Calculated properties

Task: estimate the r2SCAN result for Ni$_{2}$AlSi [P6$_{3}$/mmc].
Answer: E$_{form}$ -0.6 eV/atom

Q: What does r2SCAN give for ordered Sn$_{0.1}$Ge$_{0.8}$Si$_{0.1}$ [I$\bar{4}$]?
A: The E$_{form}$ is 0.0 eV/atom.

Task: estimate the TASK result for Li3TaS4 [P42/nmc].
Answer: calculated band gap 2.5 eV

Q: What does r2SCAN give for Ni$_{3}$Fe$_{2}$Te$_{2}$O$_{12}$ [R3]?
A: The site magnetic moment (max.) is 3.87 μ_B, the J$_{s}$ is 0.00 T and the magnetic energy difference ΔE = E$_{other}$ − E$_{FM}$ (lowest-energy other order) is -87 meV per magnetic atom.